initially clean asymmetric-dimer Si(100)-p(2×2) with HF added to a coverage of 0.8 × 10¹⁴ cm⁻², recoil ejection of SiF from the surface, center-of-mass impulse on SiF along the outward normal, with its Si atom 1.49 Å below the highest atom and 3 Si-Si bonds to the substrate, cell area 1.18 nm², T = 0 K
functional: r2SCAN molecular dynamics
remark: not checked against measurements
estimated asymptotic outward kinetic energy of SiF for an initial recoil energy of 8.317 eV: 0.34 eV
estimated asymptotic outward kinetic energy of SiF for an initial recoil energy of 8.984 eV: 1.17 eV